Calculations on the (001) surface of BaPtGa (P2_13, cubic) (film thickness 6.8 Å) with PBEsol yield a density of electronic states g(E) within roughly 0.2 eV on either side of the Fermi level of 0.400 states/eV per atom.
Calculations on the (100) surface of Ba2Ag2CoO2Se2 (I4/mmm, tetragonal) (film thickness 6.0 Å) with LDA yield a density of electronic states g(E) within roughly 0.2 eV on either side of the Fermi level of 0.439 states/eV per atom, a spin polarization near EF of -59.60 % and a maximum spin magnetic moment on a single atom of 1.917 μ_B.
Calculations on Pd3Se2 (Cmcm) with HISS yield a density of electronic states g(E) within roughly 0.2 eV on either side of the Fermi level of 0.456 states/eV per atom.
Calculations on Zr8Cu (I4/mmm, tetragonal) with r²SCAN+D3(BJ) yield a density of electronic states g(E) within roughly 0.2 eV on either side of the Fermi level of 1.219 states/eV per atom.